Simulation summary

| compound | functional | remark | Q = E_f + Em along [001] (E_f = 0 if no defect must form) [eV] |
|---|---|---|---|
| Al diffusion along the Σ17 (410)[001] symmetric tilt grain boundary in fcc Cu | RPBE | the same calculation in r2SCAN missed its lab check | 0.54 |